Computed values

Mn2C in Pnnm, uniaxial ε_[010] = +1.6%, ε⊥ = 0 by PBEsol → density of electronic states g(E) within roughly 0.2 eV on either side of the Fermi level 1.168 states/eV per atom, spin polarization P close to the Fermi level 39.75 %, maximum local spin moment 1.660 Bohr magnetons, magnetocrystalline anisotropy per atom (positive favours an easy axis over an easy plane) -0.117 meV per atom, MAE density (easy axis if positive) -1.982 MJ/m³, μ_orb of the most magnetic element 0.006 Bohr magnetons
MnCoPt2Ni2 in P2/m by BLYP → density of electronic states g(E) within roughly 0.2 eV on either side of the Fermi level 1.171 states/eV per atom, spin polarization P close to the Fermi level 0.06 %, maximum local spin moment 3.191 Bohr magnetons
Cr2B in I4/mcm, -1% biaxial strain in the (001) plane by LDA → density of electronic states g(E) within roughly 0.2 eV on either side of the Fermi level 0.868 states/eV per atom
Hf3IrPdIn3 in P-6, same cell size and shape as Ti3IrPdIn3 by LDA → density of electronic states g(E) within roughly 0.2 eV on either side of the Fermi level 0.499 states/eV per atom
TeSe in F-43m by r²SCAN → density of electronic states g(E) within roughly 0.2 eV on either side of the Fermi level 0.948 states/eV per atom, mean Fermi speed 4.813 10⁵ m/s, ΔE (vs. P1 phase) 575.2 meV per atom
Ba2Rh2Zn in R-3m, +1.6% (10-10) biaxial strain by vdW-DF-C09 → density of electronic states g(E) within roughly 0.2 eV on either side of the Fermi level 0.951 states/eV per atom
Ba3Pb2Si2 in Immm by PBEsol → density of electronic states g(E) within roughly 0.2 eV on either side of the Fermi level 0.731 states/eV per atom
Mn4Pt2CuAg in C222 by AM05 → density of electronic states g(E) within roughly 0.2 eV on either side of the Fermi level 0.426 states/eV per atom, spin polarization P close to the Fermi level 0.68 %, maximum local spin moment 3.404 Bohr magnetons
Zr3S2Se2Te2 in P-3m1 by LDA → density of electronic states g(E) within roughly 0.2 eV on either side of the Fermi level 0.231 states/eV per atom
CaRhH6 in R-3m by PBEsol → density of electronic states g(E) within roughly 0.2 eV on either side of the Fermi level 0.157 states/eV per atom
Sc2PtCu2 in I4/mmm, -1.6% uniaxial strain along [110] by PBEsol → density of electronic states g(E) within roughly 0.2 eV on either side of the Fermi level 0.384 states/eV per atom, strain energy per atom 2.391 meV per atom, axial stress under uniaxial loading (tensile positive) -3.053 GPa
ScCrW4 in Cm, under 3 GPa pressure by HSE06 → density of electronic states g(E) within roughly 0.2 eV on either side of the Fermi level 0.538 states/eV per atom
MnAl in Pm-3m, +2.4% (001) biaxial strain, out-of-plane dimension fixed by PBEsol+SOC → density of electronic states g(E) within roughly 0.2 eV on either side of the Fermi level 1.063 states/eV per atom, maximum local spin moment 1.894 Bohr magnetons, maximum on-site orbital magnetic moment (absolute value) 0.037 Bohr magnetons [measured: unstrained MnAl (τ, P4/mmm): ordered moment 1.94 μB (for Mn)]
Nb3Au2 in I4/mmm, +3% axial strain in the [001] direction by vdW-DF2 → density of electronic states g(E) within roughly 0.2 eV on either side of the Fermi level 0.755 states/eV per atom
NiAs-type ScTe in P6_3/mmc, -1.6% axial strain in the [11-20] direction by MS1 → density of electronic states g(E) within roughly 0.2 eV on either side of the Fermi level 0.731 states/eV per atom, mean Fermi speed 3.336 10⁵ m/s, strain energy per atom 0.976 meV per atom, axial stress under uniaxial loading (tensile positive) -0.982 GPa
YRu3Si2 in P6/mmm, +2% (10-10) biaxial strain by PBEsol → density of electronic states g(E) within roughly 0.2 eV on either side of the Fermi level 0.971 states/eV per atom, strain energy per atom 12.18 meV per atom, mean in-plane stress (negative in compression) 5.976 GPa
RuFeP2 in P2_1/m by r²SCAN-L → density of electronic states g(E) within roughly 0.2 eV on either side of the Fermi level 0.358 states/eV per atom, spin polarization P close to the Fermi level -24.45 %, maximum local spin moment 0.462 Bohr magnetons
ScPd2Ga4 in R-3m, +2% axial strain in the [11-20] direction by HSE12s → density of electronic states g(E) within roughly 0.2 eV on either side of the Fermi level 0.284 states/eV per atom, strain energy per atom 2.110 meV per atom, axial stress under uniaxial loading (tensile positive) 2.097 GPa
MnCo2Ga3 in P4/mmm, same cell size and shape as MnCo2Al3 by MS-B86bl → density of electronic states g(E) within roughly 0.2 eV on either side of the Fermi level 0.422 states/eV per atom, spin polarization P close to the Fermi level 14.78 %, maximum local spin moment 2.311 Bohr magnetons
Sn2PbBi2 in I4/mmm by HSE06 → density of electronic states g(E) within roughly 0.2 eV on either side of the Fermi level 0.444 states/eV per atom
simple cubic BaBiO3, under 6 GPa pressure by LAK → density of electronic states g(E) within roughly 0.2 eV on either side of the Fermi level 0.146 states/eV per atom
UCuP2 in I4/mmm, +4.5% (001) biaxial strain, out-of-plane dimension fixed by AM05 → density of electronic states g(E) within roughly 0.2 eV on either side of the Fermi level 1.653 states/eV per atom, spin polarization P close to the Fermi level 76.21 %, maximum local spin moment 1.634 Bohr magnetons
Ca2TaO4 in I4/mmm by r²SCAN → density of electronic states g(E) within roughly 0.2 eV on either side of the Fermi level 0.343 states/eV per atom
Co2PdSi2 in P4/mbm, -2.4% (100) biaxial strain by TASK → density of electronic states g(E) within roughly 0.2 eV on either side of the Fermi level 0.462 states/eV per atom
TaTi2Cr4Mo in Pmmm by WC → density of electronic states g(E) within roughly 0.2 eV on either side of the Fermi level 1.151 states/eV per atom
BaNi3 in R-3m, +3% biaxial strain in the (0001) plane by WC → density of electronic states g(E) within roughly 0.2 eV on either side of the Fermi level 1.093 states/eV per atom, mean Fermi speed 2.437 10⁵ m/s
Nb2GeSe2 in R-3m, -3.6% axial strain in the [1-100] direction by OFR2 (remark: doubtful: the average over energy may be far from the value at the Fermi level itself, and can even change the other way) → density of electronic states g(E) within roughly 0.2 eV on either side of the Fermi level 0.554 states/eV per atom
Hf3SSe2Te3 in P3m1, +0.8% (0001) biaxial strain by r²SCAN+rVV10 → density of electronic states g(E) within roughly 0.2 eV on either side of the Fermi level 0.162 states/eV per atom, strain energy per atom 0.955 meV per atom, mean in-plane stress (negative in compression) 0.883 GPa
Ta2Zn in Fmmm by SCAN → density of electronic states g(E) within roughly 0.2 eV on either side of the Fermi level 0.713 states/eV per atom, mean Fermi speed 4.740 10⁵ m/s
Mo3Sb in Pm-3n by r²SCAN → density of electronic states g(E) within roughly 0.2 eV on either side of the Fermi level 0.661 states/eV per atom
NbWPtCu in Pmm2, under 8 GPa pressure by PBEsol → density of electronic states g(E) within roughly 0.2 eV on either side of the Fermi level 0.677 states/eV per atom, mean Fermi speed 3.937 10⁵ m/s
MoCr5AlGa in Pmm2, -2.4% (001) biaxial strain by GAM → density of electronic states g(E) within roughly 0.2 eV on either side of the Fermi level 0.677 states/eV per atom